Computed values

* reaction CH* → C* + H* on Si/Ti-terminated C54-TiSi2(131) (axes a < b < c): rev-vdW-DF2 d(C–H) at the transition state for the bond being cleaved 1.71 Å, absolute value of the transition-state imaginary frequency, frozen slab 1148 cm⁻¹, transition-state net Bader charge of the adsorbate -1.77 e, ΔE_ZPE‡ for the forward reaction -0.14 eV
* Σ11(77-1)/(-5-57)[1-10] asymmetric tilt GB in fcc Al: DFT-r2SCAN radius of the largest interstitial hole, to the nearest nucleus 2.24 Å
* water-induced Si–O bond scission in aqueous Si(OH)3-OSi(OH)F2 (a molecular model of SiO2), model with 3 extra explicit waters, reacting associatively in pure water: PBE0-D3(BJ)/SMD//B3LYP-D4 (remark: this method missed its lab check; in ωB97M-V/SMD it lies below a neighboring minimum, so is no barrier from that side) free energy of activation from the separated reactants to the first transition state at 25 °C (Si–O bond formation with 2 hydrogen transfers) 58.3 kJ/mol, ΔG_TS2 (Si-O breaking + H transfer, T = 25 °C, relative to the free reactants) 64.7 kJ/mol
* β-Si3N4(0001) with 6.0 × 10¹⁴ NH2/cm² and 6.0 × 10¹⁴ NH/cm², etch step (*N)2SiF2 + HF(g) + MeOH(g) → (*N)SiF3 + *NH + CH3OH(g) (HF breaking the Si-N back bond, with MeOH as the proton's relay; once the site has reacted with 1 HF; the site also has a dative bond to *NH2), A_cell = 1.50 nm²: r2SCAN+rVV10 (remark: not checked against measurements; a better way to the gas may need less) desorption energy E_des of the volatile product 0.54 eV
* wet-etch step in which aqueous OH⁻ breaks the Si-H bond of the silicon model cluster SiH(SiH3)2-H, 2 extra explicit H2O, [etchant] = 1 M, associative pathway: r2SCAN-D4/SMD//B3LYP-D4 (remark: this method missed its lab check; the change with temperature is unreliable; rough, as its top isn't a saddle) log10(k_Eyring/s⁻¹) per bond at 80 °C with 1 mol/L etchant 2.9
* reaction Si(CH3)(N(CH3)2)* → SiN(CH3)2* + CH3* on Mo(110): RPBE//rev-vdW-DF2 (remark: not checked against measurements) reaction energy with each species adsorbed separately -0.43 eV
* reaction RuCp2(g) + 10 (CH3)2NNH2(g) → Ru(s) + 10 CH3NCH2(g) + 10 HCN(g) + 15 H2(g): optB88-vdW//rev-vdW-DF2 (remark: this method missed its lab check, putting depositions too far uphill) E_elec(products) − E_elec(reactants) 15.70 eV, Gibbs free energy of reaction at 200 °C and 1 bar partial pressure of each gas -5.74 eV, Gibbs free energy of reaction at 300 °C and 1 bar partial pressure of each gas -9.27 eV, Gibbs free energy of reaction at 400 °C and 1 bar partial pressure of each gas -12.85 eV
* bare RuAl(110), surface Al atom (bonded to 6 Ru and Al, and to N of the adsorbate; level with the adsorbate-free surface's top heavy atom) beside reacted NF3 (split into N (on Al and Ru) and 3 × F (on Al and Ru)), coverage 1.00 per nm²: r2SCAN ΔSCF on r2SCAN+rVV10 geometries (remark: its lab check passed, but had no case like this; its calibration, in a metal, may not carry over; other products may be lower) Al 2p3/2 core-electron binding energy (CEBE) from E_F on a scale anchored to one measured line 72.22 eV
* Ti–O bond cleavage in Ti(OH)2F-OTi(OH)3 (a cluster model of TiO2) by H3PO4 in aqueous solution, pathway with the entering group first bound to the metal, at 1 M etchant with 3 more explicit waters: r2SCAN-D4/SMD//B3LYP-D4 (remark: this method missed its lab check; rough, as its top isn't a saddle; the metal has fewer neighbors than in many solids, so may react far more easily than its film; the metal may hold too few waters; ωB97M-V's barriers on metals are below measured ones; forms with a further bridge, which can be much lower, were left out) Gibbs free energy barrier at 25 °C (largest rise from the reactants or any preceding minimum, including off-path minima) 55.4 kJ/mol, log10(k_Eyring/s⁻¹) per bond at 25 °C with 1 mol/L etchant 3.1
* amorphous Al2O3 surface with an OH density of 7.2 nm⁻², reaction [C6H6N]* + MoOF4 → F* + [C6H6N]MoOF3 at a full inhibitor layer of aniline (bound by aniline + OH* → C6H6N* + H2O; 4.5 per nm²), less one molecule per cell,, in-plane cell area 1.11 nm²: r2SCAN+rVV10 (remark: not checked against measurements; from a constrained structure, not a true saddle; one patch of a glass that a learned potential made; the slab has a lower form) apparent activation energy relative to the separated reactants -0.20 eV, activation barrier from the adsorbed state 1.01 eV
* Cu3Pt9B5 (space group P-62m), r2SCAN-optimized geometry: HSE06 + Boltzmann transport with a constant mean free path (remark: not checked against measurements) transverse orbital magnetoresistance ratio averaged over three axes for field times mean free path of 100 T nm 1.6 %, transverse orbital magnetoresistance ratio averaged over three axes for field times mean free path of 1000 T nm 53 %, longitudinal orbital MR ratio [ρ(B) − ρ(0)]/ρ(0) at Bℓ = 100 T nm, three-axis mean 0.70 %, longitudinal orbital MR ratio [ρ(B) − ρ(0)]/ρ(0) at Bℓ = 1000 T nm, three-axis mean 23 %
* diamond (carbon), C–C complex (C_i–C_i), charge -1, spin 1/2, about C1 symmetry, nucleus: C with 3 C at 1.28 to 1.41 Å, part of the defect, 2.36 Å from the atom with the most spin: r2SCAN on HSE06 geometries integrated spin magnetization in the atom's Voronoi volume -0.005 electrons
* scission of surface-bound CoH(PF3)3 into surface-bound CoH(PF3)2 and PF3 on the Co/Si termination of CoSi(100): rev-vdW-DF2 (remark: this method puts whole depositions too far uphill) reaction energy with each species adsorbed separately -1.31 eV
* gas-phase dissociation BH2(NMe2) → BH(NMe2) + H: B2GP-PLYP-D3(BJ)//ωB97X-D3(BJ) (remark: not checked against measurements) 0 K bond dissociation energy 4.46 eV
* B–O bond cleavage in the borosilicate glass cluster model [B(OH)3-OSiH3]⁻ by OH⁻ in aqueous solution, dissociative mechanism, 3 additional explicit waters, etchant concentration 1 mol/L: r2SCAN-D4/SMD//B3LYP-D4 (remark: this method missed its lab check; the change with temperature is unreliable; continuum solvation is poor at so high a charge) log10(k_Eyring/s⁻¹) per bond at 80 °C with 1 mol/L etchant 4.5
* c-[C(CH2CH3)(O)CHCHCHCH]* → CH3CH2C(O)CHCHCHCH* on Ir(111): harmonic transition-state theory on rev-vdW-DF2 (remark: this method missed its lab check on barriers) log10 of the forward rate coefficient in s⁻¹ at 200 °C 6.1, log10 of the forward rate coefficient in s⁻¹ at 300 °C 7.4, log10 of the forward rate coefficient in s⁻¹ at 400 °C 8.4, common logarithm of the rate constant of the back reaction in s⁻¹ at 300 °C 4.8